Computed values

Calculations on Sr2CuAg3Sn4 in P-4m2 with r2SCAN yield a mean Bader basin volume V_Bader of Sr of 20.7 Å^3, a mean Bader basin volume V_Bader of Cu of 19.0 Å^3, a mean Bader basin volume V_Bader of Ag of 24.8 Å^3 and a mean Bader basin volume V_Bader of Sn of 28.3 Å^3.

Calculations on TaCoRhPd in #47 with r2SCAN yield a mean Bader basin volume V_Bader of Ta of 12.7 Å^3, a mean Bader basin volume V_Bader of Co of 11.7 Å^3, a mean Bader basin volume V_Bader of Rh of 16.0 Å^3 and a mean Bader basin volume V_Bader of Pd of 15.7 Å^3.

Calculations on Mg6Ag5Sn in #71 with r2SCAN yield a mean Bader basin volume V_Bader of Mg of 6.4 Å^3, a mean Bader basin volume V_Bader of Ag of 30.3 Å^3 and a mean Bader basin volume V_Bader of Sn of 35.9 Å^3.

With r2SCAN+rVV10, we obtain for C4H4ClCuN2S in P-1 a mean Bader basin volume V_Bader of Cu of 14.3 Å^3, a mean Bader basin volume V_Bader of C of 9.1 Å^3, a mean Bader basin volume V_Bader of N of 13.1 Å^3, a mean Bader basin volume V_Bader of H of 4.7 Å^3, a mean Bader basin volume V_Bader of S of 24.3 Å^3 and a mean Bader basin volume V_Bader of Cl of 32.4 Å^3.

With r2SCAN, we obtain for Y2Fe2RhIr2B4 in #69 a mean Bader basin volume V_Bader of Y of 14.8 Å^3, a mean Bader basin volume V_Bader of Fe of 12.4 Å^3, a mean Bader basin volume V_Bader of Rh of 18.9 Å^3, a mean Bader basin volume V_Bader of Ir of 19.1 Å^3 and a mean Bader basin volume V_Bader of B of 9.0 Å^3.

Calculations on RuBiAs in #14 with r2SCAN yield a mean Bader basin volume V_Bader of Ru of 17.9 Å^3, a mean Bader basin volume V_Bader of Bi of 25.6 Å^3 and a mean Bader basin volume V_Bader of As of 20.2 Å^3.

With r2SCAN+rVV10, we obtain for C9H11BrN2O4 in #4 a mean Bader basin volume V_Bader of C of 9.0 Å^3, a mean Bader basin volume V_Bader of H of 4.9 Å^3, a mean Bader basin volume V_Bader of O of 17.5 Å^3, a mean Bader basin volume V_Bader of N of 9.8 Å^3 and a mean Bader basin volume V_Bader of Br of 40.7 Å^3.

Calculations on MgPt2Ag in #139 with r2SCAN yield a mean Bader basin volume V_Bader of Mg of 5.3 Å^3, a mean Bader basin volume V_Bader of Pt of 21.0 Å^3 and a mean Bader basin volume V_Bader of Ag of 16.2 Å^3.

With r2SCAN, we obtain for DySCl in #14 a mean Bader basin volume V_Bader of Dy of 15.6 Å^3, a mean Bader basin volume V_Bader of S of 28.7 Å^3 and a mean Bader basin volume V_Bader of Cl of 29.2 Å^3.

Calculations on Ni3Rh2B2 in #12 with r2SCAN yield a mean Bader basin volume V_Bader of Ni of 9.7 Å^3, a mean Bader basin volume V_Bader of Rh of 13.8 Å^3 and a mean Bader basin volume V_Bader of B of 6.7 Å^3.

With r2SCAN, we obtain for Co6Zn5Ge in #10 a mean Bader basin volume V_Bader of Co of 12.1 Å^3, a mean Bader basin volume V_Bader of Zn of 11.9 Å^3 and a mean Bader basin volume V_Bader of Ge of 14.7 Å^3.

Calculations on RbMnZrS3 in #63 with r2SCAN yield a mean Bader basin volume V_Bader of Rb of 27.2 Å^3, a mean Bader basin volume V_Bader of Mn of 12.5 Å^3, a mean Bader basin volume V_Bader of Zr of 13.4 Å^3 and a mean Bader basin volume V_Bader of S of 29.8 Å^3.

With r2SCAN, we obtain for K2CaHgF6 in #14 a mean Bader basin volume V_Bader of K of 19.5 Å^3, a mean Bader basin volume V_Bader of Ca of 11.5 Å^3, a mean Bader basin volume V_Bader of Hg of 18.2 Å^3 and a mean Bader basin volume V_Bader of F of 16.7 Å^3.

With r2SCAN, we obtain for MoPt6Ag in P4/mmm a mean Bader basin volume V_Bader of Mo of 12.0 Å^3, a mean Bader basin volume V_Bader of Pt of 16.3 Å^3 and a mean Bader basin volume V_Bader of Ag of 13.7 Å^3.

Calculations on SrGa2Al2 in I4/mmm with r2SCAN yield a mean Bader basin volume V_Bader of Sr of 19.1 Å^3, a mean Bader basin volume V_Bader of Ga of 28.6 Å^3 and a mean Bader basin volume V_Bader of Al of 14.1 Å^3.

With r2SCAN, we obtain for Pt7Ag6 in #166 a mean Bader basin volume V_Bader of Pt of 17.4 Å^3 and a mean Bader basin volume V_Bader of Ag of 16.7 Å^3.

With r2SCAN, we obtain for BaCaCuGe3 in #69 a mean Bader basin volume V_Bader of Ba of 26.4 Å^3, a mean Bader basin volume V_Bader of Ca of 15.9 Å^3, a mean Bader basin volume V_Bader of Cu of 19.9 Å^3 and a mean Bader basin volume V_Bader of Ge of 27.8 Å^3.

Calculations on NaCuTeSe3 in P21/m with r2SCAN+rVV10 yield a mean Bader basin volume V_Bader of Na of 9.9 Å^3, a mean Bader basin volume V_Bader of Cu of 13.8 Å^3, a mean Bader basin volume V_Bader of Te of 21.9 Å^3 and a mean Bader basin volume V_Bader of Se of 32.4 Å^3.

With r2SCAN+rVV10, we obtain for C12H22Br2 in C2/c a mean Bader basin volume V_Bader of C of 8.6 Å^3, a mean Bader basin volume V_Bader of H of 6.1 Å^3 and a mean Bader basin volume V_Bader of Br of 34.9 Å^3.

Calculations on Ca7As3N2 in #65 with r2SCAN+rVV10 yield a mean Bader basin volume V_Bader of Ca of 14.1 Å^3, a mean Bader basin volume V_Bader of As of 42.7 Å^3 and a mean Bader basin volume V_Bader of N of 17.6 Å^3.

With r2SCAN+rVV10, we obtain for K2Au2SnS4 in #2 a mean Bader basin volume V_Bader of K of 21.1 Å^3, a mean Bader basin volume V_Bader of Au of 29.2 Å^3, a mean Bader basin volume V_Bader of Sn of 17.4 Å^3 and a mean Bader basin volume V_Bader of S of 29.9 Å^3.

With r2SCAN+rVV10, we obtain for C28H24N2O4S2 in P-1 a mean Bader basin volume V_Bader of C of 10.9 Å^3, a mean Bader basin volume V_Bader of H of 6.4 Å^3, a mean Bader basin volume V_Bader of O of 18.1 Å^3, a mean Bader basin volume V_Bader of N of 13.8 Å^3 and a mean Bader basin volume V_Bader of S of 5.7 Å^3.

With r2SCAN+rVV10, we obtain for Cs3As2Cl9 in #164 a mean Bader basin volume V_Bader of Cs of 36.1 Å^3, a mean Bader basin volume V_Bader of As of 14.0 Å^3 and a mean Bader basin volume V_Bader of Cl of 30.6 Å^3.

Calculations on TlAsH2Cl8 in #2 with r2SCAN+rVV10 yield a mean Bader basin volume V_Bader of Tl of 17.7 Å^3, a mean Bader basin volume V_Bader of As of 14.0 Å^3, a mean Bader basin volume V_Bader of H of 2.6 Å^3 and a mean Bader basin volume V_Bader of Cl of 30.5 Å^3.

Calculations on La2PdPt3In2 in #156 with r2SCAN yield a mean Bader basin volume V_Bader of La of 21.0 Å^3, a mean Bader basin volume V_Bader of Pd of 21.2 Å^3, a mean Bader basin volume V_Bader of Pt of 24.7 Å^3 and a mean Bader basin volume V_Bader of In of 19.6 Å^3.

Calculations on ZrPd14Au in #123 with r2SCAN yield a mean Bader basin volume V_Bader of Zr of 12.1 Å^3, a mean Bader basin volume V_Bader of Pd of 15.5 Å^3 and a mean Bader basin volume V_Bader of Au of 17.0 Å^3.

With r2SCAN, we obtain for Mg2C in Fm-3m a mean Bader basin volume V_Bader of Mg of 5.7 Å^3 and a mean Bader basin volume V_Bader of C of 28.5 Å^3.

With r2SCAN, we obtain for Ti3Fe2Pd2As4 in Pm a mean Bader basin volume V_Bader of Ti of 10.4 Å^3, a mean Bader basin volume V_Bader of Fe of 12.4 Å^3, a mean Bader basin volume V_Bader of Pd of 18.0 Å^3 and a mean Bader basin volume V_Bader of As of 21.0 Å^3.

Calculations on CaGaSi in #194 with r2SCAN yield a mean Bader basin volume V_Bader of Ca of 14.5 Å^3, a mean Bader basin volume V_Bader of Ga of 23.0 Å^3 and a mean Bader basin volume V_Bader of Si of 26.9 Å^3.

Calculations on Nb3Mn3Ge2Si in #189 with r2SCAN yield a mean Bader basin volume V_Bader of Nb of 15.2 Å^3, a mean Bader basin volume V_Bader of Mn of 12.3 Å^3, a mean Bader basin volume V_Bader of Ge of 18.5 Å^3 and a mean Bader basin volume V_Bader of Si of 16.2 Å^3.

With r2SCAN, we obtain for Y4CN in Imma a mean Bader basin volume V_Bader of Y of 19.6 Å^3, a mean Bader basin volume V_Bader of C of 21.1 Å^3 and a mean Bader basin volume V_Bader of N of 17.5 Å^3.

With r2SCAN, we obtain for La3Pt2Ga9 in #71 a mean Bader basin volume V_Bader of La of 21.8 Å^3, a mean Bader basin volume V_Bader of Pt of 23.9 Å^3 and a mean Bader basin volume V_Bader of Ga of 18.4 Å^3.